DFT results

Task: estimate the r2SCAN result for Pb-doped InAs (F-43m, 5.6×10²⁰ cm⁻³, 3.12% of In sites substituted) (periodically repeated neutral impurity, at the pure host's r2SCAN+rVV10 lattice constants, SOC not included) (remark: not checked against measurements; its carriers are neither clearly free nor bound).
Answer: magnetic moment on Pb 0.01 μB and magnetic moment on Pb's neighbors 0.04 μB